* Al3BN4 [Pm]: r2SCAN meta-GGA net moment 0.00 μB/atom